Calculated properties

Task: estimate the DD-PBE0 on HSE06 geometries result for the beryllium-magnesium pair (Be_Ga–Mg_Ga) in GaN (charge -1, spin 1/2, about C1 symmetry, nucleus: Ga with 4 N at 1.94 to 1.96 Å, 1.96 Å from the atom with the most spin) (remark: the isotropic part lacks core polarization).
Answer: isotropic hyperfine parameter a(⁶⁹Ga) -95.9 MHz and dipolar hyperfine coupling T(⁶⁹Ga) (A∥ = A_iso + 2T) -1.23 MHz

Task: estimate the DD-PBE0 on HSE06 geometries result for Al on Ga's site next to Be on Ga's site in β-Ga2O3 in C2/m (charge +1, spin 1, on the Ga site with 4 O at a mean 1.84 Å and the Ga site with 6 O at a mean 2.00 Å, about C1 symmetry, nucleus: Ga with 6 O at 1.92 to 2.16 Å, 2.16 Å from the atom with the most spin) (remark: the isotropic part lacks core polarization).
Answer: isotropic hyperfine parameter a(⁶⁹Ga) -18.4 MHz and dipolar hyperfine coupling T(⁶⁹Ga) (A∥ = A_iso + 2T) -0.40 MHz

Task: estimate the DD-PBE0 on HSE06 geometries result for the gallium-tellurium pair (Ga_As–Te_As) in GaAs (charge 0, spin 1/2, about Cs symmetry, nucleus: Ga with 1 Ga at 2.39 Å, 2 As at 2.44 Å and 1 Te at 2.77 Å, 2.39 Å from the atom with the most spin) (remark: the isotropic part lacks core polarization).
Answer: isotropic hyperfine parameter a(⁶⁹Ga) 200 MHz and dipolar hyperfine coupling T(⁶⁹Ga) (A∥ = A_iso + 2T) 11.4 MHz